zinc-blende HgSe (F-43m), Ir substituting for Hg, 1 in 16 / mBEEF (remark: doubtful: the moment doesn't fit the electron count, so bands are partly filled on this k-mesh) / computed gap between filled and empty levels: 0.000 eV
Mg3Zn5O8 (R3m), neutral Zn vacancy (site 2 of 5), 48-atom cell, from the pure elements / WC (remark: doubtful: it includes the strain energy of another functional's geometry) / formation energy: 6.15 eV